CaLaAl3O7 in P21, (100) surface, ending in half a plane of La over Ca, from the bulk band edges
functional: r2SCAN meta-GGA
electron affinity: -1.49 eV

Hg3CdS4 in I-42m, S on Cd's site
functional: DD-RSH-CAM
remark: further charges may be stable
transition level above valence band (+1/0): 0.81 eV
transition level below conduction band (+1/0): 0.18 eV